DFT results

Pt3NiSi4 (space group #11), (010) surface, 7.1 Å thick film | SevenNet-0 (machine-learned potential) | specific surface energy: 0.93 J/m²
WMo3 (space group #166), (0001) surface, 3.7 Å thick film | MACE-MPA-0 (machine-learned potential) | specific surface energy: 3.09 J/m²
BiSb3 (space group #160), substitutional Sn impurity at the Sb site (next to 6 Sb), 1/21 substitution | PBE | electronic density of states near the Fermi level (within about 0.4 eV): 0.233 states/eV per atom
MgPb4SnSe4S2 (space group #10) | PBEsol | calculated electronic band gap: 0.00 eV
TiS2 (space group P-3m1) | LDA (remark: doubtful) | electronic density of states near the Fermi level (within about 0.2 eV): 0.213 states/eV per atom
rock-salt MgS (space group Fm-3m), (001) surface, 15.7 Å film | PBE | ionization potential: 5.50 eV
AlCu (space group P-6m2), (11-20) surface, 4.1 Å film | LDA (remark: doubtful: it includes the strain energy of another functional's geometry) | specific surface energy: 1.48 J/m²
Na4Br3Cl (space group #221), substitutional Te impurity at the Br site, 8.33% Te-doped | rVV10 | total spin moment per cell: 1 Bohr magnetons | maximum local spin moment: 0.387 Bohr magnetons